DFT results

G₀W₀@r2SCAN run on CdKN3O6 (R3) finished: minimum over k of Ec(k) − Ev(k) in r2SCAN-based G0W0 = 5.65 eV, difference between the direct and fundamental band gaps (G0W0 from r2SCAN) = 0.01 eV
G₀W₀@r2SCAN run on F4NaNbO (C2) finished: minimum over k of Ec(k) − Ev(k) in r2SCAN-based G0W0 = 7.53 eV, difference between the direct and fundamental band gaps (G0W0 from r2SCAN) = 0.00 eV